Simulation summary

Formula	System	Functional	Remark	(+2/+1) charge transition level above the VBM of amorphous HfO2 [eV]
O-vacancy defect near the interface of an amorphous HfO2 film on amorphous Al2O3	3-coordinated site (all Al) in amorphous Al2O3, 5.0 Å away from interface 1	DFT-r2SCAN	one site in one model; a metastable level in HSE06; includes a wider rearrangement of the stack; a lower state of another sort isn't counted; not converged with the cell's size; an unsure charge correction; a lower structure may be missing; the same calculation in HSE06 missed its lab check	3.01